Simulation summary

ZnN6 (C2), Tl-on-Zn substitution (Tl_Zn), sublattice concentration 1/4 by AM05 → total spin moment per cell 0.974 μB, highest spin magnetic moment among all atomic sites 0.219 μB
W2MoGe2Si4 (I4mm), neutral antisite W on the Mo sublattice (W_Mo), 36-atom supercell, referenced to the pure elements by BEEF-vdW (remark: doubtful: it includes the strain energy of another functional's geometry) → formation energy 0.57 eV
Sr3Ni3Ga4 (R3m), (11-20) surface, 10.3 Å film by r2SCAN+rVV10 → work function 3.06 eV
phi-AgIn2 (I4/mcm), Be-on-In substitution (Be_In), sublattice concentration 1/16 by r2SCAN+SOC → substitution energy 1.37 eV